Calculated properties

Within GFN1-xTB (tight binding), InGa3P3Sb (R3m) is found to have a lowest zone-center optical phonon frequency (negative if imaginary) of 32.98 cm⁻¹.
Within HSE, K₂ZnSiS₄ (No. 82) is found to have a calculated min. direct gap of 4.449 eV.
Within DFT-LDA, B3 beryllium sulfide (+2% axial strain in the [110] direction) is found to have a calculated min. direct gap of 5.322 eV.
CaPd₂Sn (No. 166) (+3% axial strain in the [11̄00] direction) was studied in LDA (VWN), where its DOS within ~0.2 eV of EF equals 0.505 states/eV per atom and its mean Fermi velocity ⟨vF⟩ equals 7.024 10⁵ m/s.